Computed values

ScIn$_2$AlN$_4$ (R$\bar{3}$m, No. 166)
functional: GGA-PBEsol
computed minimum vertical band gap: 1.803 eV